First-principles data

r2SCAN run on substitutional fluorine impurity (F_O) in amorphous InGaZnO4, oxygen position formerly bound to one gallium (2.02 Å) and three indium atoms (2.11, 2.16, 2.29 Å) (remark: a learned potential made the glass; not checked against measurements; one site in one model; in a larger cell the conduction band may take its electrons) finished: charge-state transition level (1+/1-) under the CBM = -1.60 eV